We ran HSE06 hybrid DFT on potassium ferrate(V) in I4/mmm and found that its calculated energy gap is 1.1 eV.
We ran DFT (PBEsol) on rock salt yttrium nitride in Fm3̄m (remark: doubtful: the gap is so narrow that the bands may be crossed or inverted) and found that its calculated energy gap is 0.1 eV. When it is measured, the band gap is 1.5 eV.
When NbWMn2 in P4/mmm (P4/mmm order with 33% unlike pairs) is calculated with DFT-LDA, the calculated energy gap is 0.0 eV.
When Ga₂Al₄P₃Sb₃ in P4̄m2 (ε_biax = -3.6% in the (001) plane, all other strains zero) is calculated with HSE06 hybrid DFT, the calculated energy gap is 0.9 eV.